crystal; symmetry; case; theory; volume [A^3/atom]
W2Se3S; Cm; -1.5% biaxial strain in the (100) plane; optB88-vdW; 20.3